r²SCAN run on Ni3AuSn6(11-20) (R-3m, No. 166), 8.5 Å thick layer finished: vacuum work function = 4.6 eV
WC run on TiNiP(001) (Pnma, No. 62), 3.4 Å thick layer finished: vacuum work function = 3.3 eV
vdW-DF3-opt1 run on SrTl3(111) (Pm-3m, No. 221), 14.1 Å thick layer finished: vacuum work function = 3.5 eV
r²SCAN run on La2Cu3Al(10-10) (P63/mmc, No. 194), 4.8 Å thick layer finished: vacuum work function = 2.4 eV
r²SCAN run on CaYAuGe(110) (F-43m, No. 216), 7.5 Å thick layer finished: vacuum work function = 3.4 eV
GGA-PBEsol run on LaZnAl (C2/m), (001) surface, 10.9 Å film finished: vacuum work function = 2.7 eV
LDA run on Ti4MoBi(010) (C2/m, No. 12), 5.1 Å thick layer finished: vacuum work function = 3.6 eV
r2SCAN+SOC run on TiNb2Mo3(110) (Amm2, No. 38), 7.8 Å thick layer finished: vacuum work function = 3.8 eV
HSE run on Mo2CoB2, (100) film, about 11 Å thick, with Ni for the outermost Co finished: vacuum work function = 4.3 eV
BEEF-vdW run on SrZnSn2(010) (P21/m, No. 11), 6.8 Å thick layer finished: vacuum work function = 4.1 eV
GGA-PBEsol run on Hf3Pt2PdZnIn2, (010)-oriented film, t_film ≈ 13 Å, surface ∥ parent {10-10}_hex, Al replacing the outermost In finished: vacuum work function = 4.2 eV
GGA-PBEsol run on SnGeTe3(010) (Ima2, No. 46), 6.3 Å thick layer finished: vacuum work function = 4.9 eV
GGA-PBEsol run on C14 YRu2(10-10), 4.5 Å thick layer finished: vacuum work function = 3.2 eV
r²SCAN run on Pd3AuIn(100) (Cmcm, No. 63), 4.6 Å thick layer finished: vacuum work function = 5.0 eV
r²SCAN run on NbPd2Al3(101) (P4/mmm, No. 123), 8.5 Å thick layer finished: vacuum work function = 4.4 eV
HSE run on La4AgAl (P4/mmm), (101) surface, 10.9 Å film finished: vacuum work function = 2.6 eV
GGA-PBEsol run on ordered Hf0.5Zr0.25Ti0.25Se2, S dopant on a Se site (S(Se)) (site 2 of 4) in a sheet, substitution level 1/16 finished: vacuum work function = 5.3 eV
HSE run on LaAg2Si2(100) (I4/mmm, No. 139), 8.5 Å thick layer finished: vacuum work function = 3.8 eV
HSEsol run on LaAg2Al2 (P4/nmm), (100) surface, 11.0 Å film finished: vacuum work function = 3.8 eV
r²SCAN run on NbWMo4(100) (Cmm2, No. 35), 7.9 Å thick layer finished: vacuum work function = 3.9 eV
HSE run on CaYCu2Ga4(110) (Amm2, No. 38), 5.3 Å thick layer finished: vacuum work function = 3.9 eV
MS-B86bl run on Mg2GaAl2(001) (P2/m, No. 10), 20.7 Å thick layer finished: vacuum work function = 3.9 eV
GGA-PBEsol run on HfNiGa(10-10) (P-62m, No. 189), 5.9 Å thick layer finished: vacuum work function = 4.1 eV
r2SCAN+D3(BJ) run on NbWS2Te2 (Cm, No. 8), ultrathin sheet, 1-layer slab (remark: doubtful) finished: vacuum work function = 5.1 eV